First-principles data

Q: What does DFT (r2SCAN) give for PuSrLiO5 (#15)?
A: The Pu-projected spin moment magnitude from a calculation with spin-orbit coupling is 0.99 μB.